* interstitial F in a stack of amorphous HfO2 between TiN(001) electrodes, 1.7 Å from the electrode's outer plane at interface 1, 8.6×10¹³ per cm²: PBEsol (remark: one site in one model) number of Bader electrons that the electrode gains from the defect -0.43, Bader charge of the F atom -0.77 e
* O_i in a-In-Ga-O (In:Ga = 3:1), site hosting a peroxide (O₂²⁻) unit at defect charge 0, one O lying 2.20 and 2.24 Å from two In atoms, the other 1.89 Å from Ga and 2.14 Å from In: HSE06 (relaxed in HSE06) (remark: a learned potential made the glass; not checked against measurements, and a related check on crystals missed; one site in one model) transition level below conduction band (0/-1) 0.34 eV, transition level below conduction band (-1/-2) 0.85 eV, transition level above valence band (0/-2) 1.74 eV, transition level above valence band (0/-1) 1.99 eV, transition level above valence band (-1/-2) 1.48 eV
* clean (010)-oriented β-Ga2O3 slab, reaction Ga(acnac)* + Hacnac(g) → Ga(acnac)2* + H* (on O) (acnac = 4-iminopent-2-en-2-olate) at a top Ga atom (originally bonded to 3 O), 1.37 nm² supercell: r2SCAN+rVV10 (remark: not checked against measurements; the surface is metastable, as it has a lower form) reaction energy of the ligand's uptake -2.71 eV
* amorphous In-Ga-Zn-O (In:Ga:Zn = 1:3:6), Zn atom (neighbours O at 1.97, 2.04 and 2.12 Å; H at 1.58 Å; nearest metal Zn at 2.78 Å; 1.58 Å from the defect) at an O vacancy holding two H (charge 0; as two H on metals; the missing O was bonded to 1 Ga and 3 Zn; nearest metals Ga at 1.9 Å, Zn at 2.0 Å, Zn at 2.0 Å, Zn at 2.3 Å and Ga at 3.4 Å): r2SCAN (remark: such values missed their lab check; a learned potential made the glass; the sign means little, as η is near 1) quadrupole coupling C_Q of ⁶⁷Zn 34.4 MHz, field-gradient asymmetry η 0.87
* polar orthorhombic ZrO2 doped with 6.25% La (cation-site basis) with both compensating (1.56%) and uncompensated (3.12%) vacancies on the O sites, zero external stress, one Zr30La2O61 SQS supercell, one domain, index 1 for the long axis and 3 for the polar axis, pointing along P relative to fluorite: r2SCAN (remark: not checked against measurements; the gap is narrow, which makes responses unsure) piezoelectric constant e33 -1.64 C/m², piezoelectric constant e31 -1.63 C/m², piezoelectric constant e32 -1.82 C/m², piezoelectric constant e15 -0.26 C/m², piezoelectric constant e24 0.60 C/m²
* zinc-blende gallium(III) arsenide, phosphorus interstitial (P_i), charge state +1, free-carrier scattering neglected, defect concentration 1 × 10²⁰ cm⁻³: HSE06 (partly with r2SCAN force constants) + T-matrix and Boltzmann transport (remark: the same calculation in r2SCAN missed its lab check on dopants that give free carriers; the defect's scattering is probably a little low; from a small supercell, whose images affect the defect strongly) mean phonon-defect scattering rate (0.5 THz) 0.41 ns⁻¹, mean phonon-defect scattering rate (1 THz) 18 ns⁻¹, mean phonon-defect scattering rate (1.5 THz) 95 ns⁻¹, mean phonon-defect scattering rate (2 THz) 78 ns⁻¹, mean phonon-defect scattering rate (3 THz) 68 ns⁻¹, mean phonon-defect scattering rate (4 THz) 46 ns⁻¹
* amorphous In-Zn mixed oxide with a molar In-to-Zn ratio of 1:1, O atom (bonded to 2 In and 2 Zn; to 3 In and 1 Zn without the defect; 3.79 Å from the defect) at interstitial H (charge +1; as a hydroxyl; nearest metals Zn at 2.2 Å, Zn at 2.4 Å, Zn at 2.5 Å, In at 2.6 Å and In at 2.7 Å): r2SCAN (remark: such values missed their lab check; a learned potential made the glass; includes a lasting rearrangement of the glass; the sign means little, as η is near 1) quadrupole coupling C_Q of ¹⁷O -1.82 MHz, field-gradient asymmetry η 0.96
* the gas-phase dissociation Ir(MeCp)(C2H4)⁺ → Ir(C2H4)⁺ + MeCp: ωB97M-V//ωB97X-D3(BJ) (remark: not checked against measurements) dissociation energy at 0 K 4.66 eV
* HNMe2 adsorbed on α-cristobalite SiO2(101) with 4.9 F per nm², coverage 0.61 × 10¹⁴ cm⁻², molecular state: ωB97M-V//r2SCAN+rVV10 (remark: not checked against measurements) adsorption energy (negative if bound) -0.70 eV
* C49 zirconium disilicide, unit cell chosen so that c < a < b: r2SCAN + Boltzmann transport with electron-phonon scattering (remark: this method missed its lab check on Hall coefficients for a constant mean free path; so anisotropic that a polycrystal's value can lie far from the mean) ordinary weak-field Hall coefficient at 295 K (negative if electron-like) (field along a) -15.9 ×10⁻¹⁰ m³/C, ordinary weak-field Hall coefficient at 295 K (negative if electron-like) (field along b) 0.275 ×10⁻¹⁰ m³/C, ordinary weak-field Hall coefficient at 295 K (negative if electron-like) (field along c) -21.5 ×10⁻¹⁰ m³/C, ordinary weak-field Hall coefficient at 295 K (negative if electron-like) (averaged over directions) -12.4 ×10⁻¹⁰ m³/C, phonon-limited Hall mobility at 295 K (from the means over directions) 75 cm²/(V s)
* Si(100)-(2×1) with H-Si-Si-H surface dimers (one H per dimer atom), reaction Mo(NMe2)4 → Mo(NMe2)3* + NMe2* (opening one of the surface's Si-Si bonds; Mo(NMe2)4 = tetrakis(dimethylamido)molybdenum), surface cell area 1.18 nm²: rev-vdW-DF2//r2SCAN+rVV10 (remark: r2SCAN+rVV10 missed its lab check on barriers; a higher saddle may lie on the way; a structure isn't fully relaxed; an electron probably moves on adsorption; an unconfirmed saddle) activation barrier (from the adsorbed state) 1.03 eV
* gaseous FeBr: ωB97M(2)//PBE0-D3(BJ) (remark: a ground state's spin is unsure) energy of the sextet relative to the quartet 1.2 kJ/mol
* GeH4 adsorbed on hydroxylated m-ZrO2(-111), 4.5 bridging OH nm⁻², coverage 0.75 × 10¹⁴ cm⁻², molecular state: HSE06-D3//r2SCAN+rVV10 (remark: not checked against measurements) adsorption energy (negative if bound) -0.51 eV
* alpha-Al2O3 (space group R-3c), Cr on Al's site, net spin 1 μB at charge +2 and 2 μB at charge +1: r2SCAN (remark: from an extrapolated curve; such values missed their lab check) relaxation energy (charge +2, from the geometry of charge +1) 0.83 eV, Huang Rhys factor (charge +2, from the geometry of charge +1) 11
* metallic rhodium (space group Fm-3m), bound vacancy–carbon pair, nearest neighbors of C: 5 Rh: RPBE on rescaled r2SCAN geometries (remark: not checked against measurements) binding energy of interstitial C to the vacancy (positive if they attract, without zero-point energy) 0.42 eV, binding energy of interstitial C to the vacancy (positive if they attract, with zero-point energy from r2SCAN) 0.43 eV
* amorphous In-Ga-Zn oxide (In:Ga:Zn = 1:1:2), O atom (bonded to 2 In and 1 Ga at 1.88 to 2.10 Å), defect-free, quenched sample 6: r2SCAN (remark: such values missed their lab check; a learned potential made the glass) quadrupole coupling C_Q of ¹⁷O 5.10 MHz, field-gradient asymmetry η 0.81
* gaseous Fe(CO)4(NH3), name: amminetetracarbonyliron: PBE0-D3(BJ)//ωB97X-D3(BJ) (remark: not checked against measurements) vertical electron affinity 0.40 eV, anion vertical detachment energy (the anion is in loosely held pieces) 3.03 eV
* amorphous InGaZnO4 (cooled at 3 K/ps), O atom (bonded to 2 In, 1 Ga and 1 Zn; to 2 In and 1 Ga without the defect; 2.16 Å from the defect) at an O vacancy holding one H (charge -1; as H on metal; the missing O was bonded to 2 In and 1 Zn; nearest metals In at 1.8 Å, In at 1.8 Å, Zn at 2.0 Å, Ga at 3.0 Å and Ga at 3.4 Å): LAK on r2SCAN geometries (remark: such values missed their lab check; a learned potential made the glass; metals trap two of the electrons, and in HSE06 such forms are almost never as stable as charge +1) quadrupole coupling C_Q of ¹⁷O 3.04 MHz
* gaseous Ir(CO)(N2), name: carbonyl(dinitrogen)iridium: B2GP-PLYP-D3(BJ)//ωB97X-D3(BJ) (remark: not checked against measurements) vertical ionization energy 8.50 eV, adiabatic ionization energy 8.49 eV
* the reaction 2 RuH2(PF3)4(g) + Si3H8(g) → Ru2Si3(s) + 8 PF3(g) + 6 H2(g): r2SCAN+rVV10//rev-vdW-DF2 (remark: this method missed its lab check, putting depositions too far uphill) electronic reaction energy 2.51 eV, reaction free energy with each gas at 1 bar (200 °C) -5.25 eV, reaction free energy with each gas at 1 bar (300 °C) -6.71 eV, reaction free energy with each gas at 1 bar (400 °C) -8.15 eV
* the gas-phase dissociative ionization e⁻ + CH2Br → CHBr⁺ + H + 2 e⁻: PBE0-D3(BJ)//ωB97X-D3(BJ) (remark: not checked against measurements) thermochemical threshold energy at 0 K 13.35 eV
* single gas-phase pair of neutral P and Pd atoms, lowest-energy state found, separate α and β spatial orbitals: scalar-relativistic r2SCAN net number of unpaired spins (0.6 Å apart) 1, net number of unpaired spins (0.7 Å apart) 1, net number of unpaired spins (0.8 Å apart) 1, net number of unpaired spins (0.9 Å apart) 3, net number of unpaired spins (1 Å apart) 3, net number of unpaired spins (1.1 Å apart) 3
* reaction CHCHC(C(C)(CH))CHCHC* → CHCHCCHCHC* + CHCC* on Ru(10-11): r2SCAN+rVV10//rev-vdW-DF2 (remark: not checked against measurements) reaction energy (each species adsorbed separately) -0.67 eV
* cobalt disilicide, densely packed step exposing a triangular microfacet (step B) on the (111) facet, fluorite structure, unreconstructed, terraces terminated by a complete Si-Co-Si trilayer, single-layer step, from vicinal (553) with terrace width 14.1 Å, third most stable edge termination in PBEsol at mid-range chemical potentials, lowest-coordinated atom 4-fold Co, Si deficit of 1 per period relative to bulk plus terraces: PBEsol (remark: such dipoles came out smaller than the few measured ones) step dipole moment per period (positive if it lowers the work function) 0.463 D